r²SCAN run on amorphous Si60H40 at 2.170 g/cm³ (remark: a learned potential made the glass) finished: static relative permittivity εr = 11.8
r²SCAN run on amorphous Zn52Sn29Ga19 oxide (remark: a learned potential made the glass) finished: static relative permittivity εr = 13.5
r²SCAN run on amorphous Al54La46 oxide (remark: a learned potential made the glass) finished: static relative permittivity εr = 16.1
r²SCAN run on melt-quenched amorphous (ZnO)0.693(In2O3)0.117(SnO2)0.19 (remark: a learned potential made the glass) finished: static relative permittivity εr = 14.0
r²SCAN run on melt-quenched amorphous (ZnO)0.824(Al2O3)0.176 (remark: a learned potential made the glass) finished: static relative permittivity εr = 11.2
r²SCAN run on melt-quenched amorphous (Ta2O5)0.333(TiO2)0.667 (remark: a learned potential made the glass) finished: static relative permittivity εr = 24.9
r²SCAN run on melt-quenched amorphous (Ta2O5)0.381(La2O3)0.314(HfO2)0.305 (remark: a learned potential made the glass) finished: static relative permittivity εr = 21.5
r²SCAN run on melt-quenched amorphous Zr0.7Si0.2Al0.1O1.209N0.494 (remark: a learned potential made the glass) finished: static relative permittivity εr = 19.7
r²SCAN run on melt-quenched amorphous (HfO2)0.75(Ta2O5)0.25 (remark: a learned potential made the glass) finished: static relative permittivity εr = 17.7
r²SCAN run on melt-quenched amorphous (SiO2)0.667(Na2O)0.173(B2O3)0.16 (remark: a learned potential made the glass) finished: static relative permittivity εr = 5.21
r²SCAN run on melt-quenched amorphous (HfO2)0.81(SiO2)0.19 (remark: a learned potential made the glass) finished: static relative permittivity εr = 15.5
r²SCAN run on melt-quenched amorphous (HfO2)0.875(SiO2)0.083(Ta2O5)0.042 (remark: a learned potential made the glass) finished: static relative permittivity εr = 18.6
r²SCAN run on melt-quenched amorphous (SiO2)0.667(La2O3)0.227(P2O5)0.107 (remark: a learned potential made the glass) finished: static relative permittivity εr = 10.5
r²SCAN run on melt-quenched amorphous (SiO2)0.607(MgO)0.346(Y2O3)0.047 (remark: a learned potential made the glass) finished: static relative permittivity εr = 6.79
r²SCAN run on melt-quenched amorphous (Al2O3)0.6(ZrO2)0.32(TiO2)0.08 (remark: a learned potential made the glass) finished: static relative permittivity εr = 10.9
r²SCAN run on melt-quenched amorphous (HfO2)0.494(Al2O3)0.205(TiO2)0.301 (remark: a learned potential made the glass) finished: static relative permittivity εr = 17.6
r²SCAN run on melt-quenched amorphous (ZrO2)0.693(Al2O3)0.307 (remark: a learned potential made the glass) finished: static relative permittivity εr = 16.9
r²SCAN run on melt-quenched amorphous (Ta2O5)0.408(ZnO)0.437(TiO2)0.155 (remark: a learned potential made the glass) finished: static relative permittivity εr = 19.3
r²SCAN run on melt-quenched amorphous (HfO2)0.798(Al2O3)0.093(TiO2)0.109 (remark: a learned potential made the glass) finished: static relative permittivity εr = 18.0
r²SCAN run on melt-quenched amorphous As9Sb19Se72 (at.%) (remark: a learned potential made the glass) finished: static relative permittivity εr = 19.6
r²SCAN run on melt-quenched amorphous (HfO2)0.71(Ta2O5)0.29 (remark: a learned potential made the glass) finished: static relative permittivity εr = 18.6
r²SCAN run on melt-quenched amorphous (SnO2)0.659(Ga2O3)0.22(ZnO)0.122 (remark: a learned potential made the glass) finished: static relative permittivity εr = 12.9
r²SCAN run on melt-quenched amorphous (HfO2)0.652(Y2O3)0.087(ZrO2)0.174(MgO)0.087 (remark: a learned potential made the glass) finished: static relative permittivity εr = 19.7
r²SCAN run on melt-quenched amorphous Zr0.92Hf0.08O1.769N0.154 (remark: a learned potential made the glass) finished: static relative permittivity εr = 25.9